Simulation summary

- Ga1 Ni1 Y1 [Pnma, #62], neutral V_Ga, 24-atom cell, from the pure elements: MACE-MPA-0 (machine-learned potential) formation energy 2.23 eV
- Cs1 Rb1 Sb1 Tl1 [Imm2, #44], (100) face, 9.2 Å film: MS-B86bl (remark: doubtful: it includes the strain energy of another functional's geometry) surface energy 0.12 J/m2
- Cl6 Rb1 Ru1 [R-3m, #166], Br_Cl, 1 in 24: HSE06 hybrid DFT calculated widest gap near the Fermi level 1.657 eV, calculated gap between filled and empty levels 1.657 eV, net spin moment of the cell 0.000 μB, largest spin moment on one atom 2.041 μB
- O5 Ru1 W1 [Amm2, #38]: TM density of states within about 0.2 eV of the Fermi level 0.246 states/eV per atom
- P1 S2 Sc4 Si1 [I-4m2, #119], (100) face, 13.1 Å film: r2SCAN+rVV10 density of states within about 0.2 eV of the Fermi level 0.228 states/eV per atom
- AlB2-type scandium diboride, K_Sc, 1 in 8: r2SCAN meta-GGA density of states within about 0.4 eV of the Fermi level 0.275 states/eV per atom
- Ag6SbAsO8 [P23]: DFT-LDA volume 14.0 Å³/atom
- Al5 Ni1 Pd4 [P4/mmm, #123], (110) face, 6.3 Å film: HSE06 hybrid DFT calculated band gap 0.00 eV